Nb2PdSe4S2 [C2/m] by r2SCAN+rVV10 → worst-axis resistivity scaling figure of merit ρ0 × λ 741 ×10⁻¹⁶ Ω m²
triclinic Au6GaSi [P-1] by r²SCAN → worst-axis resistivity scaling figure of merit ρ0 × λ 14.5 ×10⁻¹⁶ Ω m²
orthorhombic La2AgAl [Pmm2] by r²SCAN → worst-axis resistivity scaling figure of merit ρ0 × λ 28.3 ×10⁻¹⁶ Ω m²
VMo [Imma] by r²SCAN → worst-axis resistivity scaling figure of merit ρ0 × λ 9.42 ×10⁻¹⁶ Ω m²
rhombohedral SrNiPdZn [R3m] by r²SCAN → worst-axis resistivity scaling figure of merit ρ0 × λ 26.7 ×10⁻¹⁶ Ω m²
monoclinic Sr2In3Al [Cm] by r²SCAN → worst-axis resistivity scaling figure of merit ρ0 × λ 60.9 ×10⁻¹⁶ Ω m²
tetragonal RhZn2Al [I-4m2] by r²SCAN → worst-axis resistivity scaling figure of merit ρ0 × λ 17.4 ×10⁻¹⁶ Ω m²
rhombohedral Cs4AgSb2Cl12 [R-3m] by r2SCAN+rVV10 → worst-axis resistivity scaling figure of merit ρ0 × λ 300 ×10⁻¹⁶ Ω m²